First-principles data

Crystal; System; Functional; Remark; Result
shorted SrMoO3(001)/PbZr0.5Ti0.5O3(001)/SrMoO3(001) MFM stack (tetragonal P4mm ferroelectric, SrO electrode termination); 17 cation planes thick, ending in (Zr,Ti)O2, ordered alloy, cubic perovskite SrMoO3 strained to fit the film, abrupt single-domain model, at the interface that the polarization points toward; r2SCAN+rVV10; not checked against measurements; "areal density of contacts between oxygen in the film and strontium in the electrode 25.2 per nm²; closest O(film)···Sr(electrode) contact 3.09 Å; average O(film)–Sr(electrode) contact distance 3.09 Å; areal density of contacts between titanium in the film and strontium in the electrode 12.6 per nm²; closest Ti(film)···Sr(electrode) contact 3.55 Å; average Ti(film)–Sr(electrode) contact distance 3.55 Å"
shorted ferroelectric capacitor of (001)-oriented HfO2 (space group Pca2_1) with SrO-terminated SrVO3(001) electrodes; 8 cation planes thick, cubic perovskite SrVO3 strained to fit the film, abrupt single-domain model, polarization counted from cubic fluorite, at the interface that the polarization points away from; r2SCAN+rVV10; "not checked against measurements; the electrode is strained by up to 7.2%"; "areal density of contacts between oxygen in the film and strontium in the electrode 15.3 per nm²; closest O(film)···Sr(electrode) contact 2.47 Å; average O(film)–Sr(electrode) contact distance 2.50 Å; areal density of contacts between hafnium in the film and strontium in the electrode 30.6 per nm²; closest Hf(film)···Sr(electrode) contact 3.71 Å; average Hf(film)–Sr(electrode) contact distance 3.98 Å"